## amorphous indium-gallium oxide (1:1 In:Ga), In atom (bonded to 6 O; 4.00 Å from the defect) at interstitial H (charge -1; as H on metal; nearest metals Ga at 1.7 Å, In at 2.0 Å, Ga at 3.3 Å, In at 3.3 Å and In at 3.4 Å)
LAK on r2SCAN geometries results
remark: such values missed their lab check, which had only other elements; a learned potential made the glass; usually not the lowest form at this charge
QCC C_Q for In-115: -84 MHz

## In-Ga-Zn oxide (amorphous, 3:1:1 metal atomic ratio), In atom (bonded to 5 O at 2.09 to 2.21 Å), defect-free, quenched sample 1
LAK on r2SCAN geometries results
remark: such values missed their lab check, which had only other elements; a learned potential made the glass
QCC C_Q for In-115: -88 MHz